Formula & System & Functional & Remark & Stable charge state across the 4H-SiC band gap [e] \\
\hline
substitutional C on the Si site near the SiO$_2$/4H-SiC(1$\bar{1}$00) interface & 5.8 Å into the amorphous SiO2 from interface 1, at a site bonded to 4 O & r²SCAN & one site in one model; shallow levels aren't counted; includes a wider rearrangement of the stack & 0.00 \\